Simulation summary

Q: What does r2SCAN give for N on O's site in amorphous In-Ga-Zn oxide (In:Ga:Zn = 3:1:1) (charge 0, with N bonded to Zn at 1.99 Å, Zn at 2.00 Å, In at 2.14 Å, In at 2.29 Å) (remark: a learned potential made the glass)?
A: The q_Bader of that N is -1.24 e.

Q: What does rev-vdW-DF2//r²SCAN+rVV10 give for the reaction Ru(dmpd)2 → C14H21Ru* + H* (by C-H scission; Ru(dmpd)2 = bis(2,4-dimethylpentadienyl)ruthenium) at a full inhibitor layer of bis(dimethylamino)dimethylsilane (bound by SiMe2(NMe2)2 → SiC6H17N2* + ½ H2; 1.9 per nm²), less one molecule per cell, on bare Ru(0001) slab (in-plane cell area 1.57 nm²) (remark: not checked against measurements; a spectator ligand has slipped on or left its metal; the inhibitors move aside, over an unknown barrier)?
A: The energy change of reaction from isolated reactants to adsorbed products is -0.76 eV.

Task: estimate the PBEsol ΔSCF on HSE06 geometries result for an O atom (bonded to 1 Si at 1.61 Å and 1 Al at 1.74 Å with an angle of 168°; 3.3 Å from the defect's centre; 1.2 Å into the amorphous Al2O3 from the interface) at a Si dangling bond (backed by three Si) (charge 0; spin moment 1 μB; 0.6 Å into the Si from the interface) in a stack of Al2O3/Si(001) (remark: atoms' shifts narrowly missed their lab check; one small model of the interface).
Answer: contribution of initial-state effects to the oxygen 1s XPS shift compared with the same atom without the defect -0.02 eV and screening part of the defect-induced O 1s core-level shift (same atom, with vs. without the defect) -0.02 eV

Q: What does rev-vdW-DF2 give for IrP2 (P21/c)?
A: The minimum Ir-Ir distance is 2.873 Å, the minimum Ir-P distance is 2.334 Å and the minimum P-P distance is 2.237 Å.

Q: What does PW6B95-D3(BJ)//ωB97X-D3(BJ) give for the gas-phase reaction Ti(N(CH3)2)4 + Si(NH2)4 → Ti(NHSi(NH2)3)(N(CH3)2)3 + HN(CH3)2 (second reactant: a molecular model of an amino group; surface modeled: silicon nitride) (remark: not checked against measurements; another of the model's groups binds in the highest saddle, which may lie too low)?
A: The enthalpic barrier at 298 K from infinitely separated reactants along the singlet reaction path is 22.8 kJ mol⁻¹.

Task: estimate the dielectric-dependent r²SCAN hybrid on r²SCAN geometries result for substitutional N on the C site at the Si core of the basal 30° Shockley partial dislocation in hexagonal SiC (P63mc, hexagonal) (4H polytype, Burgers vector 1/3⟨1-100⟩, line along ⟨11-20⟩, glide plane (0001), core structure: glide set, with its core atoms paired along the line, one defect per 12.3 Å of line) (remark: the same calculation in r2SCAN missed its lab check in Si).
Answer: dislocation binding energy of the defect with charge +1, positive if attractive 0.26 eV

Q: What does PBE0-D3(BJ)//ωB97X-D3(BJ) give for the gas-phase dissociative ionization e⁻ + Si(NH2)(NMe2) → Si(NH2)⁺ + NMe2 + 2 e⁻ (remark: not checked against measurements)?
A: The thermochemical threshold at 0 K is 10.55 eV.

Q: What does PBEsol on HSE06 geometries give for Cu_i in alpha-quartz SiO2 (P3221, trigonal) (charge +2, spin 1/2, about C1 symmetry, nucleus: Cu with 4 O at 1.89 to 2.26 Å, part of the defect and with the most spin) (remark: transition-metal guests' couplings missed their lab check; the orbital term is left out, and may be large)?
A: The axial hyperfine parameter b of copper-63 (A∥ = a_iso + 2b) is 217 MHz.

Task: estimate the harmonic transition-state theory on optB88-vdW//rev-vdW-DF2 result for SiCl* decomposition to Cl* and Si* over the silicon-terminated (111) facet of C54 TiSi2 (remark: the same calculation in rev-vdW-DF2 missed its lab check on barriers; the surface itself rearranges).
Answer: log10 of the backward rate constant in site⁻¹ s⁻¹ at 300 °C and unit coverages 9.5

Q: What does detailed balance with unit sticking on rev-vdW-DF2 give for AlCl on the Al/Rh-terminated (110) surface of RhAl (remark: this method missed its lab check on binding energies)?
A: The lg(k_des/s⁻¹) at T = 200 °C is -15.7, the lg(k_des/s⁻¹) at T = 300 °C is -10.2 and the lg(k_des/s⁻¹) at T = 400 °C is -6.4.

Q: What does PBE0-D3(BJ)//ωB97X-D3(BJ) give for the dissociation of an isolated SnO(OH) molecule into Sn(OH) and O⁻ upon capture of a free electron (remark: not checked against measurements)?
A: The thermochemical threshold at 0 K is 2.14 eV.

Q: What does HISS + transition-state theory with r²SCAN prefactors give for V_O in a-In-Zn-O (In:Zn = 5:1) (realization no. 5 of the 174-atom cell) (remark: a learned potential made the glass; not checked against measurements; corrected for the glass's own relaxation)?
A: The Ea(D) of the defect (q = +2, 100–400 °C) is 1.28 eV and the log10 D0 (cm²/s), q = +2, 100–400 °C is 0.2.

Q: What does r2SCAN give for an O atom (bonded to 1 In and 2 Ga; 3.79 Å from the defect) at an O vacancy holding two H (charge 0; as two H on metals; the missing O was bonded to 1 In and 3 Zn; nearest metals Zn at 1.9 Å, In at 2.0 Å, Zn at 2.1 Å, Zn at 2.9 Å and Zn at 3.1 Å) in a-InGaZnO4 at a low density of 4.75 g/cm³ (remark: not checked against measurements; a learned potential made the glass; with the core hole its sign may differ)?
A: The initial-state O 1s core-level binding energy shift relative to the O average in the defect-free film is 0.05 eV and the O 1s binding energy shift in the initial-state approximation, relative to the same atom without the defect is -0.11 eV.

Q: What does HSE06 on r²SCAN+rVV10 geometries give for a t-ZrO2 (110) slab in vacuum (P42/nmc, 6 cation layers) (indexed using lattice parameters 3.6, 3.6 and 5.2 Å, 1×2 simulation cell, nothing adsorbed, symmetry-restricted geometry) (remark: not checked against measurements)?
A: The ΔE_bulk of the parent phase relative to the m-phase (P21/c) is 95.3 meV per cation.

Q: What does HSE06 give for a Si dangling bond (backed by two Si and one O) with added F near the interface of HfO2/SiO2 on Si(001) (0.5 Å above the lower Si(001)/SiO2 interface, in the Si, interface 4) (remark: one site in one model; the site was built around H, so may be tight; a lower structure may be missing; not checked against measurements)?
A: The defect passivation energy with chemical potentials set by F2 molecules (Fermi energy at Si midgap, negative if exothermic) is -5.45 eV and the E(products) − E(reactants) for passivation by HF yielding 1/2 H2, with εF at silicon midgap is -2.54 eV.

Task: estimate the r²SCAN+rVV10 result for the reaction Si-O + HF → Si-F + H-O of one molecule with one Si-O bond in Si28B6P4O75 model of BPSG with three B and two P for every 14 Si (at a typical Si–O–Si linkage of 137°, breaking bond 1.61 Å, target Si bonded to 4 O, leaving O to 2 Si) (remark: this method missed its lab check on reaction energies; the glass is a bond-switching model).
Answer: reaction energy relative to the gas-phase molecule and the pristine glass (negative = exothermic) -0.20 eV

Task: estimate the scalar-relativistic CCSD(T) result for a free pair of neutral sodium and palladium atoms (vs. Ecm, classical scattering on the repulsive part of V(r), lowest state found) (remark: not checked against measurements).
Answer: diffusion cross section at 100 eV 3.41 Å²

Task: estimate the r²SCAN+rVV10 result for a Pca2_1 HfO2 (101) slab in vacuum (8 cation layers) (biaxially strained by -1.5%, bare surfaces, polar axis [001], surface polarity assigned as cut) (remark: not checked against measurements; the film left that phase as it relaxed, and what it became depends on the search).
Answer: ECN of cation layer 7 from the P+ surface 6.1 and ECN of cation layer 8 from the P+ surface 4.8

Q: What does rev-vdW-DF2 give for CH3CHCHN(CH3)CH3 adsorbed on the Al-terminated θ-CuAl2(001) surface (remark: this method missed its lab check)?
A: The adsorption energy ΔE_ads (exothermic negative) is -1.58 eV and the ΔEf (vs. CH4(g), NH3(g), H2(g)) is 3.41 eV.

Task: estimate the r²SCAN+rVV10 with PBEsol's Born charges and ε∞ result for TiO2 in the rutile structure with Al on 2 of the Ti sites and 1 O site left vacant in 8 formula units (lowest arrangement found, (101) film strained 50% of the way to the lattice of MoO2, space group P1, the ideal rutile cell's axes, single domain at 0 K and fixed strain) (remark: this method missed its lab check; the cell is polar, so this may be a frozen ferroelectric's response; r2SCAN+rVV10 missed a lab check of how strain shifts anatase's soft mode; undoped rutile TiO2 comes out much too soft).
Answer: induced out-of-plane polarisation at a field of 1 MV/cm, in the softer sense 5.46 μC cm⁻² and out-of-plane energy storage density at 1 MV/cm (softer polarity) 2.72 J/cm³

Q: What does detailed balance with unit sticking on optB88-vdW//rev-vdW-DF2 give for HN(CH3)2* on Si-terminated IrSi(011) (setting with b < a < c) (remark: the same calculation in rev-vdW-DF2 missed its lab check on binding energies)?
A: The lg(k_des/s⁻¹) at T = 200 °C is 0.1, the lg(k_des/s⁻¹) at T = 300 °C is 3.0 and the lg(k_des/s⁻¹) at T = 400 °C is 5.0.

Q: What does RPBE give for Cu on the Co site at the Σ11 (113)[1-10] symmetric tilt grain boundary in fluorite CoSi2 (0.94 nm² per solute atom) (remark: not checked against measurements; the fracture surfaces are metastable)?
A: The Rice-Wang embrittlement energy per solute atom, signed negative for embrittlers and positive for cohesion enhancers, solute at its lowest-energy site on either fracture surface is -0.92 eV.

Task: estimate the PBEsol result for V_Ca in tetragonal Al4Ca (I4/mmm, tetragonal) (remark: the same calculation in r2SCAN missed its lab check on diffusion in compounds).
Answer: effective formation energy at 300 °C and exact stoichiometry 0.62 eV

Task: estimate the PBEsol + Landauer transport result for an asymmetric 39° GB with boundary planes (2 -1 2) and (3 -7 14) in MoSi2 with the C11b structure (remark: the same calculation in r2SCAN missed its lab check on pure metals' clean boundaries; a lower structure may exist; a form of nearly equal energy has another resistance; sensitive to the cell, as the crystal has few channels).
Answer: AR 19.1 fΩ m², average electron reflection coefficient, incident from the (2 -1 2) grain 72.1 %, average electron reflection coefficient, incident from the (3 -7 14) grain 74.5 % and area-normalized Landauer conductance 0.03827 ×10¹⁵ S/m²

Q: What does r²SCAN + T-matrix and Boltzmann transport give for Sb_Ga in alpha-Ga2O3 (1 × 10²⁰ neutral defects per cubic centimeter) (remark: this method missed its lab check)?
A: The average rate of phonon scattering by defects at 1.5 THz from bond-stiffness changes alone is 0.99 ns⁻¹, the average rate of phonon scattering by defects at 2 THz from bond-stiffness changes alone is 3.3 ns⁻¹, the average rate of phonon scattering by defects at 3 THz from bond-stiffness changes alone is 25 ns⁻¹, the average rate of phonon scattering by defects at 4 THz from bond-stiffness changes alone is 90 ns⁻¹, the average rate of phonon scattering by defects at 6 THz from bond-stiffness changes alone is 40 ns⁻¹ and the average rate of phonon scattering by defects at 8 THz from bond-stiffness changes alone is 88 ns⁻¹.

Task: estimate the LDA result for tetragonal (P42/nmc) Hf0.5Zr0.5O2 with Ga on 6.25% of the cation sites and compensating vacancies on 1.56% of the O sites (clamped to the polar phase's (001) plane at -3% biaxial strain, in its own lowest orientation, one quasi-random Hf15Zr15Ga2O63 cell) (remark: not checked against measurements).
Answer: shortest pseudocubic lattice parameter 4.836 Å, second-longest pseudocubic lattice parameter 5.030 Å and longest cell edge in the pseudocubic setting 5.152 Å

Q: What does HSE06 give for Cr on In's site in bixbyite In2O3 (Ia-3) (charge 0, spin 3/2, on the In site with 6 O at a mean 2.18 Å, about S6 symmetry, nucleus: Cr with 6 O at 2.05 Å, part of the defect and with the most spin) (remark: transition-metal guests' couplings missed their lab check; the orbital term is left out, and may be large)?
A: The isotropic ⁵³Cr hyperfine coupling constant is 29.3 MHz and the anisotropic hyperfine constant b of ⁵³Cr (A∥ = a + 2b) is -1.61 MHz.

Q: What does harmonic transition-state theory on r²SCAN+rVV10//rev-vdW-DF2 give for the surface step Ti(NH)(ads) → Ti(ads) + NH(ads) on TiN(100) with mixed N/Ti termination (remark: the same calculation in rev-vdW-DF2 missed its lab check on barriers)?
A: The log10(kf/s⁻¹) at 200 °C is -11.3, the log10(kf/s⁻¹) at 300 °C is -7.2, the log10(kf/s⁻¹) at 400 °C is -4.3 and the log10 of the backward rate constant in site⁻¹ s⁻¹ at 300 °C and unit coverages is 12.1.

Task: estimate the HSE06-D3(BJ)//r²SCAN+rVV10 result for the reaction [C2H5O]* + MoCl5 → Cl* + [C2H5O]MoCl4 at a full inhibitor layer of ethanol (bound by EtOH + OH* → C2H5O* + H2O; 5.6 per nm²) on Cu2O(100) with a bridging OH density of 5.6 nm⁻², as a model of the native oxide on Cu (in-plane cell area 1.43 nm²) (remark: not checked against measurements; from a constrained structure, not a true saddle; its electronic state is in doubt; the adsorbed precursor is ionized, so this holds only at about one per cell).
Answer: energy barrier with respect to the adsorbed state 0.60 eV

Q: What does r2SCAN give for Ir_i in alpha-Al2O3 (R-3c, rhombohedral) (spin magnetic moments of 1 and 0 μB in charge states 0 and -1, respectively, metastable in charge state 0) (remark: one charge is never the lowest (negative U))?
A: The generalized coordinate change ΔQ, charge states 0/-1 is 5.09 amu^½ Å and the maximum ionic displacement between the 0 and -1 charge states is 0.35 Å.

Task: estimate the r²SCAN-D4//ωB97X-D3(BJ) result for I⁺ fragment ion production via e⁻ + BHI → BH + I⁺ + 2e⁻ in the gas phase (remark: not checked against measurements).
Answer: thermochemical threshold at 0 K 13.75 eV

Q: What does HSE06 on r²SCAN geometries give for a Zn atom (bonded to 4 O at 1.95 to 2.09 Å) in a-In-Zn-O (cation ratio In:Zn = 1:3) (quenched, defect-free, sample ID 1) (remark: such values missed their lab check; a learned potential made the glass)?
A: The QCC C_Q for Zn-67 is 22.4 MHz.